Computed values

monoclinic ZrO2 [P21/c], Ta on Zr's site next to interstitial H, charge -1, spin 1/2, about C1 symmetry, nucleus: O with 2 Zr at 2.03 to 2.16 Å and 1 Ta at 2.07 Å, 2.07 Å from the atom with the most spin / HSE / isotropic part of the ¹⁷O hyperfine tensor 5.89 MHz / ¹⁷O anisotropic hfi parameter (A∥ − a)/2 -2.48 MHz / eQV_zz/h at the ¹⁷O nucleus -1.23 MHz / EFG asymmetry (V$_{xx}$ − V$_{yy}$)/V$_{zz}$ 0.54 / ∫(ρ↑ − ρ↓) dV over the atom's Voronoi cell 0.037 electrons / atomic s spin population ρ$_s$ (PAW sphere) -0.001 electrons
HfO2 [Pca21], Ti on Hf's site next to a vacancy of O, charge +1, spin 1/2, on the O site with 4 Hf at a mean 2.18 Å, about C1 symmetry, nucleus: O with 2 Hf at 2.05 to 2.09 Å and 1 Ti at 2.14 Å, 2.14 Å from the atom with the most spin / PBEsol on HSE06 geometries (remark: the electron may be partly the host's own) / isotropic part of the ¹⁷O hyperfine tensor 0.41 MHz / ¹⁷O anisotropic hfi parameter (A∥ − a)/2 -2.90 MHz / eQV_zz/h at the ¹⁷O nucleus 2.32 MHz / ∫(ρ↑ − ρ↓) dV over the atom's Voronoi cell 0.033 electrons
corundum (Al$_2$O$_3$), pair made of lanthanum at the aluminum position and an oxygen interstitial, charge +1, spin 1/2, about C1 symmetry, nucleus: O with 1 O at 1.32 Å, 2 Al at 1.89 to 2.09 Å and 1 La at 2.61 Å, 1.32 Å from the atom with the most spin / PBEsol on HSE06 geometries / isotropic part of the ¹⁷O hyperfine tensor -11.4 MHz / ¹⁷O anisotropic hfi parameter (A∥ − a)/2 -47.8 MHz / eQV_zz/h at the ¹⁷O nucleus -13.9 MHz / ∫(ρ↑ − ρ↓) dV over the atom's Voronoi cell 0.262 electrons